{"formula": "GeN8Si5", "sg": "#216", "xc": "AM05", "remark": "doubtful: it includes the strain energy of another functional's geometry", "formation enthalpy [eV atom⁻¹]": -0.94}
{"formula": "BiN2PSr6", "sg": "#225", "xc": "PBEsol", "lowest q = 0 optical phonon frequency ν_opt (minus sign if imaginary) [cm-1]": -44.45}